With DFT (PBEsol), we obtain for cubic LiTl2AlF6 (Fm-3m, cubic) an elastic constant C11 of 53.69 GPa, an elastic constant C12 of 53.69 GPa and an elastic constant C44 of 31.82 GPa.
Calculations on tetragonal Pt (I4/mmm, tetragonal) with DFT (r2SCAN) yield a resistivity from phonons at 300 K (in the basal plane) of 5.396 μΩ cm, a resistivity from phonons at 300 K (along c) of 4.349 μΩ cm, an electron-phonon coupling constant λ of 0.442 and an electrons' mean free path at 300 K of 9.096 nm. Experimentally, Pt (Fm-3m) has a resistivity of 10.6 μΩ cm (bulk) and an electron–phonon coupling constant of 0.6 (empirical, from tunnelling, Tc and specific heat). Experimentally, Pt (fcc, Fm-3m) has a resistivity of 9.83 μΩ cm (293 K).
Calculations on triclinic CaPtSe6 (P-1, triclinic) with TASK yield a theoretical smallest direct gap of 0.946 eV.
Calculations on monoclinic Li2CrOCl5 (Cm, monoclinic) with DFT (r2SCAN) yield a volume of 22.3 Å³/atom.
With rMS-RPBEl, we obtain for rhombohedral KSnAs (R3m, rhombohedral) a hole mass (harmonic mean over directions) of 0.432 m_e.
With DFT (PBEsol), we obtain for tetragonal Cu2OSe (I-42d, tetragonal) (remark: without LO-TO splitting) a highest zone-center phonon of 471 cm-1.
Calculations on trigonal Cs6OPo2 (P-3m1, trigonal) with DFT (PBEsol) yield a static dielectric constant of 11.5.
Calculations on trigonal Hf2SnS3Se3 (P3m1, trigonal) (-3% biaxial strain in the (0001) plane) with DFT-LDA yield a theoretical band gap of 0.00 eV.
Calculations on Ti6Mn3TlIn2 (Cmmm) with DFT (PBEsol) yield a lowest optical phonon at the zone centre (negative if imaginary) of 80.39 cm⁻¹.
With DFT (r2SCAN), we obtain for Ge3Sn6C (R3m) (at 3 GPa) a change in volume of -4.699 %.
With DFT (PBEsol), we obtain for monoclinic CsBeCl3 (C2/m, monoclinic) an electron effective mass of 0.40 m_e.
Calculations on CdSiF6 (R-3) with DFT (r2SCAN) yield a volume of 12.3 Å³/atom.
With WC, we obtain for orthorhombic PtNi3Al4 (Cmmm, orthorhombic) a theoretical band gap of 0.00 eV.
Calculations on hexagonal ZnMoN2 (P6_3/mmc, hexagonal) (+1.5% biaxial strain in the (10-10) plane, other dimensions held) with hybrid DFT (HSE06) yield a lowest optical phonon at the zone centre (negative if imaginary) of 55.74 cm⁻¹.
Calculations on monoclinic AlInB2PAs3 (Cm, monoclinic) with DFT (PBEsol) yield a bulk modulus of 89 GPa.
Calculations on orthorhombic BaSeI (Immm, orthorhombic) with DFT (r2SCAN) yield a lattice constant a of 4.676 Å, a lattice constant b of 6.824 Å, a lattice constant c of 15.66 Å, a density of 4.561 g/cm³ and a mean distance to the nearest neighbour of 3.090 Å.